At the r2SCAN+SOC level, Ca substituting for Sr (3-fold site) in Sr2ZnAsBi (P-1) (1 in 12) (remark: doubtful: it includes the strain energy of another functional's geometry) shows a substitution energy of 0.20 eV. At the DFT (PBEsol) level, a neutral Cu vacancy defect in Ag7Cu (Cmmm, No. 65) (in the silver-rich limit, using a cell of 32 atoms) shows a formation energy of 0.94 eV. At the DFT (PBEsol) level, a film with its surfaces parallel to the (010) planes of ordered Cd0.8Zn0.2S (≈10-Å-thick layer, film plane {110} in the underlying cubic frame) shows an ionization energy of 5.94 eV. At the PET-OMat-S (machine-learned potential) level, a neutral I vacancy defect in a sheet of CoTeI (36-atom simulation cell, with respect to the elemental phases) shows a formation energy of 1.56 eV. According to r2SCAN+D3(BJ)-ATM+SOC, CaSc4Ga5 (P4/mmm, No. 123) has a density of states within about 0.2 eV of the Fermi level of 0.446 states/eV per atom. At the r2SCAN meta-GGA level, a neutral Ni vacancy defect in Ti2RhNiSb2 (R3m, No. 160) (24-atom host supercell) shows a density of states within about 0.4 eV of the Fermi level of 0.457 states/eV per atom. According to r2SCAN+rVV10, F substituting for O (site 1 of 3) in Ba5Co5O14 (P-3m1) (1 in 14) has a net spin moment of the cell of 10 μB and a largest spin moment on one atom of 2.905 μB. According to DFT (PBEsol), Mn2CoNi (I-4m2) (remark: doubtful) has a lowest optical phonon at the zone centre (negative if imaginary) of 206.7 cm⁻¹.